Computed values

Calculations on a Ga atom (bonded to 4 O; 3.84 Å from the defect) at interstitial H (charge +1; as a hydroxyl; nearest metals Zn at 2.4 Å, In at 2.6 Å, In at 2.7 Å, In at 2.8 Å and In at 2.8 Å) in a-InGaZnO4 obtained at a quenching rate of 3 K ps⁻¹ with r²SCAN (remark: not checked against measurements; a learned potential made the glass; without the cell's charged background, about 0.2 eV higher per unit of positive charge; with the core hole its sign may differ) yield an initial-state Ga 1s binding-energy shift (relative to its element's mean in the defect-free film) of -0.04 eV and an initial-state Ga 1s binding-energy shift (relative to the same atom without the defect) of 0.02 eV.